Calculated properties

* SSc (space group P6_3/mmc, no. 194), tungsten-on-scandium substitution (W(Sc)), 1 in 18: r2SCAN N(E) within ~0.4 eV of E_F 0.549 states/eV per atom
* Sr2CaPt7Al2 (space group C2/m), Ge substituting for Al, 1 in 6: r2SCAN N(E) within ~0.4 eV of E_F 0.363 states/eV per atom